Simulation summary

In$_2$GaN$_3$ (space group P31m), neutral vacancy on the Ga sublattice ($\mathrm{V_{Ga}}$), supercell size: 36 atoms / r²SCAN (remark: doubtful) / extinction coefficient at 193 nm: 1.115